Computed values

According to RPBE//rev-vdW-DF2, the reaction MoCp(CO)(NO)* → MoCp(NO)* + CO* on Mo(110) (remark: the top lies below the separated reactants or products) has an activation barrier from the adsorbed reactant of 0.69 eV.

According to RPBE//rev-vdW-DF2, the reaction HCHO* → HCO* + H* on Al/Rh-terminated RhAl(110) has an activation barrier from the adsorbed reactant of 0.41 eV and an energy of the transition state relative to the gas-phase reactant of -0.06 eV.

At the optB88-vdW//rev-vdW-DF2 level, the surface reaction CH3CH2CH2_ads → CH3CH2CH_ads + H_ads on NiSi(010) terminated by both Ni and Si atoms (axis convention b < a < c) (remark: the same calculation in rev-vdW-DF2 missed its lab check) shows an activation barrier from the adsorbed reactant of 1.32 eV.

At the rev-vdW-DF2 level, scission of surface-bound CH2C into surface-bound CH2 and a carbon adatom on the Co/Si termination of CoSi(100) (remark: this method missed its lab check) shows an activation barrier from the adsorbed reactant of 1.90 eV.

According to optB88-vdW//rev-vdW-DF2, the reaction Rh(acac)(CO)2* → Rh(acac)(CO)* + CO* on Rh(111) precovered with 10.2 Si per nm² (1.57 nm² cell, acac: acetylacetonate) (remark: the same calculation in rev-vdW-DF2 missed its lab check on clean surfaces' barriers) has an activation barrier from the adsorbed reactant of 0.80 eV and an energy of the transition state relative to the gas-phase reactant of -2.23 eV.

According to r2SCAN+rVV10//rev-vdW-DF2, the reaction Ru(PhEt)(chd)* → Ru(PhEt)* + chd* on Ru(0001) precovered with 7.5 NH per nm² (1.59 nm² cell, PhEt: ethylbenzene, chd: 1,3-cyclohexadiene) (remark: the same calculation in rev-vdW-DF2 missed its lab check on clean surfaces' barriers; DFT didn't follow the whole path) has an activation barrier from the adsorbed reactant of 2.11 eV and an energy of the transition state relative to the gas-phase reactant of 0.89 eV.

At the RPBE//rev-vdW-DF2 level, CHNH2* → CHNH* + H* on the Mo/N-terminated β-Mo2N(001) surface shows an activation barrier from the adsorbed reactant of 0.84 eV.

At the rev-vdW-DF2 level, cleavage of CHCHCHCCH* into CHCHCH* and CHC* on IrSi(011) terminated by Si (axis convention b < a < c) (remark: this method missed its lab check) shows an activation barrier from the adsorbed reactant of 1.32 eV.

According to r2SCAN+rVV10//rev-vdW-DF2, the reaction Al(N(CH3)2)(Cp)* → Al(Cp)* + N(CH3)2* on Al/Ir-terminated IrAl(110) (remark: the same calculation in rev-vdW-DF2 missed its lab check; the barrier may be far too high, as the path may not begin at the reactant's lowest pose) has an activation barrier from the adsorbed reactant of 1.40 eV.

According to RPBE//rev-vdW-DF2, SiCl3OCH3* dissociation to CH3O* + SiCl3* on NbSi2(10-12)-Si (remark: DFT didn't follow the whole path; the reactant is unbound in this method, so this means little) has an activation barrier from the adsorbed reactant of 0.83 eV.

At the rev-vdW-DF2 level, the elementary step Al(C2H5)3* → Al(C2H5)2* + C2H5* over the Al termination of RuAl(100) in the presence of preadsorbed oxygen (15.8 atoms/nm²) (1.07 nm² cell) (remark: this method missed its lab check on clean surfaces' barriers; the surface itself rearranges; an adsorbed state may be short-lived; it may split as it lands; may include a further rebuilding of the surface) shows an activation barrier from the adsorbed reactant of 0.11 eV.

At the r2SCAN+rVV10//rev-vdW-DF2 level, surface decomposition of CH3I* to CH3* + I* on the Al termination of Al3Ti(110) (remark: the same calculation in rev-vdW-DF2 missed its lab check) shows an activation barrier from the adsorbed reactant of 0.62 eV and an energy of the transition state relative to the gas-phase reactant of 0.17 eV.

According to rev-vdW-DF2, CHCC* dissociation to CH* + C2* on NiSi2(111)-Si (remark: this method missed its lab check; the surface itself rearranges; a much lower path may exist) has an activation barrier from the adsorbed reactant of 1.95 eV.

At the optB88-vdW//rev-vdW-DF2 level, the COH(a) → CO(a) + H(a) step on the C49-TiSi2(021) slab terminated by Si (bulk cell with a < c < b) (remark: the same calculation in rev-vdW-DF2 missed its lab check) shows an activation barrier from the adsorbed reactant of 0.65 eV.

According to r2SCAN+rVV10//rev-vdW-DF2, the reaction COH* → OH* + C* on Si-terminated hexagonal MoSi2(10-11) (remark: the same calculation in rev-vdW-DF2 missed its lab check) has an activation barrier from the adsorbed reactant of 0.68 eV.

At the RPBE//rev-vdW-DF2 level, surface decomposition of TaI4* to TaI3* + I* on the Al termination of Al3Ta(110) shows an activation barrier from the adsorbed reactant of 0.10 eV.